Calculated properties

compound & symmetry & case & functional & result \\
\hline
Ni2TiIn & Fm-3m & (110) surface, no spin & r2SCAN & electron work function 4.40 eV \\
hafnium lead carbide MAX phase & - & - & r2SCAN & γ (most stable face and termination, C-rich limit) 0.44 J/m²; C-rich-limit work function ϕ of the energetically favoured termination of the easiest-to-form face 4.79 eV \\
Ra3GeO5(111) slab & I4/mcm, #140 & - & r2SCAN & γ_surf 0.85 J/m² \\
Y6GaSi2 & Immm, #71 & - & r2SCAN & calculated density 4.72 g/cm^3; ΔE vs. competing phases 31 meV atom⁻¹; atomization energy per atom 4.71 eV atom⁻¹; D(EF) 0.64 per eV per atom \\